Calculations on BaV10O15 [Cmce] with r²SCAN+U yield an average Bader charge of Ba of 1.65 e, an average Bader charge of V of 1.84 e and an average Bader charge of O of -1.33 e.
Calculations on Ba3O9Sn2V [C2/m] with r²SCAN+U yield an average Bader charge of Ba of 1.58 e, an average Bader charge of Sn of 2.57 e, an average Bader charge of V of 2.22 e and an average Bader charge of O of -1.34 e.
Calculations on CoGe2Sc2 [C2/m] with DFT (r2SCAN) yield an average Bader charge of Sc of 1.52 e, an average Bader charge of Co of -0.59 e and an average Bader charge of Ge of -1.23 e.
With DFT (r2SCAN), we obtain for AcTiTaO6 [C2] an average Bader charge of Ac of 2.42 e, an average Bader charge of Ti of 2.34 e, an average Bader charge of Ta of 2.99 e and an average Bader charge of O of -1.29 e.
With r²SCAN+rVV10, we obtain for Au2BaBi4 [P4_2/mnm] an average Bader charge of Ba of 1.31 e, an average Bader charge of Au of -0.83 e and an average Bader charge of Bi of 0.09 e.
With r²SCAN+rVV10, we obtain for KPdSe3U [Cmcm] an average Bader charge of K of 0.82 e, an average Bader charge of Pd of -0.14 e, an average Bader charge of U of 1.93 e and an average Bader charge of Se of -0.87 e.
Calculations on AuPoRb3 [P6_3/m] with r²SCAN+rVV10 yield an average Bader charge of Rb of 0.73 e, an average Bader charge of Au of -0.70 e and an average Bader charge of Po of -1.48 e.
Calculations on Br6Fr2RbY [Fm-3m] with r²SCAN+rVV10 yield an average Bader charge of Fr of 0.89 e, an average Bader charge of Rb of 0.82 e, an average Bader charge of Y of 2.09 e and an average Bader charge of Br of -0.78 e.
Calculations on Ag4In [I4/m] with DFT (r2SCAN) yield an average Bader charge of Ag of -0.11 e and an average Bader charge of In of 0.44 e.
With DFT (r2SCAN), we obtain for BiO8Sc2Ta [Cmmm] an average Bader charge of Bi of 2.65 e, an average Bader charge of Sc of 2.15 e, an average Bader charge of Ta of 3.07 e and an average Bader charge of O of -1.25 e.
Calculations on S3SeSn4 [Pmn2_1] with r²SCAN+rVV10 yield an average Bader charge of Sn of 1.00 e, an average Bader charge of Se of -0.91 e and an average Bader charge of S of -1.03 e.
With r²SCAN+rVV10, we obtain for C16H15N3O2S [P-1] an average Bader charge of C of 0.03 e, an average Bader charge of H of 0.07 e, an average Bader charge of O of -1.38 e, an average Bader charge of N of -0.52 e and an average Bader charge of S of 2.71 e.
With r²SCAN+U, we obtain for Na-ordered P2-NaCo2O4 [Pmmn] an average Bader charge of Na of 0.90 e, an average Bader charge of Co of 1.58 e and an average Bader charge of O of -1.02 e.
With DFT (r2SCAN), we obtain for In3Mg5 [Cmmm] an average Bader charge of Mg of 1.31 e and an average Bader charge of In of -2.18 e.
Calculations on MoNiPd4 [P2/m] with DFT (r2SCAN) yield an average Bader charge of Mo of 0.81 e, an average Bader charge of Ni of 0.00 e and an average Bader charge of Pd of -0.20 e.
With DFT (r2SCAN), we obtain for GaNScTi2 [P4/mmm] an average Bader charge of Sc of 1.47 e, an average Bader charge of Ti of 1.19 e, an average Bader charge of Ga of -1.80 e and an average Bader charge of N of -2.06 e.